| compound | system | theory | shortest Si-La bond length between adsorbate and surface [angstrom] | shortest N-La bond length between adsorbate and surface [angstrom] | shortest H-La bond length between adsorbate and surface [angstrom] | shortest Si-O bond length between adsorbate and surface [angstrom] | largest adsorption-induced change in Si-N bond length [angstrom] | largest adsorption-induced change in Si-H bond length [angstrom] |
|---|---|---|---|---|---|---|---|---|
| trisilylamine adsorbed on bare hexagonal La2O3(0001) | molecularly adsorbed at 0.83 per nm² | r2SCAN+rVV10 | 3.37 | 2.87 | 2.36 | 1.69 | 0.300 | 0.131 |